formula; system; method; remark; result
InGaZnO4 in the amorphous state; "Zn atom (bonded to 4 O; 2.84 Å from the defect) at interstitial H (charge -1; as H on metal; nearest metals Zn at 1.7 Å, Zn at 1.7 Å, Zn at 2.6 Å, Zn at 2.8 Å and Zn at 3.3 Å)"; r2SCAN; "such values missed their lab check; a learned potential made the glass; usually not the lowest form at this charge; includes a lasting rearrangement of the glass"; "⁶⁷Zn NQCC (C_Q) 23.8 MHz; quadrupole asymmetry parameter η 0.50"
amorphous In-Ga-Zn-O (In:Ga:Zn = 1:1:4); "Zn atom (bonded to 3 O; to 4 O without the defect; 3.74 Å from the defect) at interstitial H (charge -1; as a hydroxyl; nearest metals Ga at 2.5 Å, In at 2.5 Å, In at 2.6 Å, In at 2.7 Å and Zn at 2.8 Å)"; HSE06 on r2SCAN geometries; "such values missed their lab check; a learned potential made the glass; it may ionize in a larger cell; metals trap two of the electrons, and in HSE06 such forms are almost never as stable as charge +1; includes a lasting rearrangement of the glass"; ⁶⁷Zn NQCC (C_Q) 53.8 MHz
a-In-Zn-O (cation ratio In:Zn = 1:1); Zn atom (bonded to 5 O at 1.91 to 2.45 Å), pristine structure from quench run 2; r2SCAN with semicore states; "such values missed their lab check; a learned potential made the glass"; ⁶⁷Zn NQCC (C_Q) 21.8 MHz
amorphous In-Ga-Zn-O (In:Ga:Zn = 1:1:2); "Zn atom (bonded to 4 O; 3.87 Å from the defect) at an O vacancy holding one H (charge -1; as H on metal; the missing O was bonded to 1 In, 1 Ga and 2 Zn; nearest metals Zn at 2.0 Å, Ga at 2.0 Å, In at 2.1 Å, Zn at 2.3 Å and Zn at 3.4 Å)"; HSE06 on r2SCAN geometries; "such values missed their lab check; a learned potential made the glass; it may ionize in a larger cell; metals trap two of the electrons, and in HSE06 such forms are almost never as stable as charge +1"; ⁶⁷Zn NQCC (C_Q) 18.0 MHz
amorphous In-Ga-Zn oxide (In:Ga:Zn = 2:3:1); "Zn atom (bonded to 4 O; to 5 O without the defect; 2.54 Å from the defect) at interstitial H (charge -1; as a hydroxyl; nearest metals Zn at 2.5 Å, Ga at 2.6 Å, In at 2.8 Å, In at 2.9 Å and In at 3.0 Å)"; r2SCAN; "such values missed their lab check; a learned potential made the glass; metals trap two of the electrons, and in HSE06 such forms are almost never as stable as charge +1; includes a lasting rearrangement of the glass; the sign means little, as η is near 1"; "⁶⁷Zn NQCC (C_Q) 22.2 MHz; quadrupole asymmetry parameter η 0.96"
a-In-Zn-O (cation ratio In:Zn = 1:3); Zn atom (bonded to 4 O at 1.89 to 2.22 Å), pristine structure from quench run 4; LAK on r2SCAN geometries; "such values missed their lab check; a learned potential made the glass"; ⁶⁷Zn NQCC (C_Q) 35.8 MHz
amorphous In-Ga-Zn-O (In:Ga:Zn = 1:3:6); "Zn atom (bonded to 4 O; to 5 O without the defect; 3.19 Å from the defect) at interstitial H (charge -1; as H on metal; nearest metals Ga at 1.6 Å, Zn at 2.0 Å, Zn at 2.1 Å, Zn at 3.2 Å and Zn at 3.3 Å)"; HSE06 on r2SCAN geometries; "such values missed their lab check; a learned potential made the glass; usually not the lowest form at this charge"; ⁶⁷Zn NQCC (C_Q) -19.2 MHz
amorphous In-Ga-Zn oxide (In:Ga:Zn = 3:1:1); Zn atom (bonded to 5 O at 1.97 to 2.13 Å), defect-free, quenched sample 2; LAK on r2SCAN geometries; "such values missed their lab check; a learned potential made the glass"; ⁶⁷Zn NQCC (C_Q) 22.6 MHz
amorphous In-Ga-Zn-O (In:Ga:Zn = 2:2:1); "Zn atom (bonded to 4 O; 3.38 Å from the defect) at interstitial H (charge +1; as a hydroxyl; nearest metals Zn at 2.3 Å, Zn at 2.5 Å, In at 2.7 Å, Ga at 2.9 Å and Ga at 3.0 Å)"; r2SCAN; "such values missed their lab check; a learned potential made the glass; includes a lasting rearrangement of the glass"; "⁶⁷Zn NQCC (C_Q) 17.6 MHz; quadrupole asymmetry parameter η 0.66"
amorphous In-Ga-Zn oxide (In:Ga:Zn = 5:1:3); "Zn atom (bonded to 3 O; to 4 O without the defect; 1.81 Å from the defect) at an O vacancy (charge 0; the missing O was bonded to 1 Ga and 2 Zn; nearest metals Ga at 1.6 Å, Zn at 1.7 Å, Zn at 1.8 Å, In at 3.0 Å and Ga at 3.4 Å)"; LAK on r2SCAN geometries; "such values missed their lab check; a learned potential made the glass"; ⁶⁷Zn NQCC (C_Q) -24.5 MHz
a-In-Zn-O (cation ratio In:Zn = 1:5); Zn atom (bonded to 4 O at 1.91 to 2.14 Å), pristine structure from quench run 1; r2SCAN; "such values missed their lab check; a learned potential made the glass"; "⁶⁷Zn NQCC (C_Q) 23.9 MHz; quadrupole asymmetry parameter η 0.80"
amorphous In-Ga-Zn-O (In:Ga:Zn = 4:2:3); "Zn atom (neighbours O at 1.94, 1.94 and 2.01 Å; H at 1.70 Å; nearest metal In at 2.97 Å; 1.7 Å from the defect) at interstitial H (charge -1; as H on metal; nearest metals Zn at 1.7 Å, Zn at 1.8 Å, In at 2.4 Å, In at 3.2 Å and Ga at 3.2 Å)"; LAK on r2SCAN geometries; "such values missed their lab check; a learned potential made the glass; usually not the lowest form at this charge; includes a lasting rearrangement of the glass"; "⁶⁷Zn NQCC (C_Q) 22.4 MHz; quadrupole asymmetry parameter η 0.47"